Ti3C2N (space group P-3m1)
functional: DFT (PBEsol)
lowest ω_opt(Γ) (< 0 if imaginary): 193.3 1/cm

Mg₂Ge₂PBi₃ (space group C2), shear strain of +6.75% between the [001] and [010] directions
functional: SOGGA
remark: doubtful: differences from other cells or methods may come from unequal k-meshes, smearings or other settings
lowest ω_opt(Γ) (< 0 if imaginary): 35.17 1/cm

ZnAl₂SeTe₃ (space group P1)
functional: DFT (r2SCAN)
lowest ω_opt(Γ) (< 0 if imaginary): 66.09 1/cm

MoCdInF₆ (space group P312)
functional: PET-OMat-S (machine-learned potential)
lowest ω_opt(Γ) (< 0 if imaginary): 58.22 1/cm